Calculated properties

We ran r²SCAN+rVV10 with HSE06 band edges on orthorhombic Ag2GeO3(001) grown on monoclinic TiS3(10-1) and found that its valence offset (film less substrate) is -0.51 eV and its conduction offset (film less substrate) is -0.36 eV.
When the 2D heterostructure MgAl2Se4/GeS is calculated with r²SCAN+rVV10 with HSE06 band edges, the electron barrier from the lower sheet into the upper is -0.191 eV.
We ran DFT (r2SCAN) on the a-Al2O3–IrPb interface (remark: a learned potential made the glass) and found that its work function of the parted electrode is 3.899 eV and its unrelaxed work of separation is 0.245 J/m².
We ran r²SCAN+rVV10 on P63/mmc MoSe2(0001) on P63/mmc MoS2(0001) and found that its work of separation is 0.39 J/m², its shortest distance across is 3.62 Å and its interface dipole is -0.05 eV.
We ran HSE06 + SOC on Ga0.9375Al0.0625As/AlAs (substrate: AlAs0.875Sb0.125(001)) and found that its electron barrier from the first layer into the second is 0.149 eV, its hole barrier from the first layer into the second is 0.561 eV, its calculated first layer's gap is 1.188 eV and its calculated second layer's gap is 1.898 eV.
When I41/amd Mo2N(101) on Fm-3m Mg2Ge(110) is calculated with r²SCAN+rVV10 (remark: this method failed a lab check: work of separation), the work of separation is 3.03 J/m².
In experiments on Ni on MgO, the work of adhesion is 0.788 J/m² (liquid metal, sessile drop). When Ni(111) on MgO(001) (rock salt structure) is calculated with r²SCAN+rVV10 (remark: this method failed a lab check: a work of adhesion's change between two substrates), the work of separation is 1.08 J/m², the work of adhesion (at most twice the metal's surface energy) is 1.08 J/m² and the contact angle is 124 degrees.
When F-43m CuBr(110) on F-43m SiGe(110), fit 2 is calculated with r²SCAN+rVV10 with dielectric-dependent hybrid r²SCAN band edges (remark: this method missed its lab check), the valence offset (film less substrate) is -0.79 eV and the conduction offset (film less substrate) is 0.87 eV.
When fluorite-type NiSi2(110)/cubic RbCaF3(110) is calculated with r²SCAN+rVV10 with HSE06 band edges (remark: this method failed a lab check: a barrier's change between two metals on one substrate), the electron barrier is 2.83 eV and the hole barrier is 5.89 eV.
We ran HSE06 + SOC on Cd0.875Mg0.125S0.75Te0.25/Ga0.25In0.75As (substrate: Hg0.3125Mg0.6875Se(110)) and found that its hole barrier from the first layer into the second is -0.818 eV, its calculated first layer's gap is 1.589 eV and its calculated second layer's gap is 0.365 eV.
We ran r²SCAN+rVV10 on YB-terminated YB2(11−21) covered by CoAl(110) and found that its work of separation is 3.45 J/m², its work of adhesion (at most twice the metal's surface energy) is 3.45 J/m², its contact angle is 73 degrees and its spacing is 1.38 Å.
We ran r²SCAN+rVV10 on the cubic CeO2(110)/orthorhombic LaGaO3(001) interface and found that its work of separation is 1.52 J/m², its shortest distance across is 2.29 Å and its interface dipole is -1.54 eV.
When P63/mmc Re(10-10) on Fm-3m BaO(100) is calculated with r²SCAN+rVV10 (remark: this method failed a lab check: work of separation), the work of separation is 1.42 J/m².
We ran r²SCAN+rVV10 with HSE06 band edges on the Bi(0001)/single-layer α-In2Se3 (tetrahedral In down) junction (remark: this method failed a lab check: a barrier's change between two contacts, against spectra) and found that its electron barrier is 0.361 eV and its hole barrier is 1.177 eV.
When the GaP/Si(001) heterojunction with Mg replacing an interfacial Si atom (1.69×10¹⁴/cm²) is calculated with hybrid DFT (HSE06), the energy relative to the main interface site (in place of Si, in the interior of Si) is 1.54 eV and the energy relative to the main interface site (in place of Si, in the first atomic layer of Si) is 0.00 eV.
We ran r²SCAN+rVV10 on the cubic CdS(110)/perovskite YCrO3(100) interface and found that its work of separation is 0.68 J/m², its shortest distance across is 2.18 Å and its interface dipole is 0.46 eV.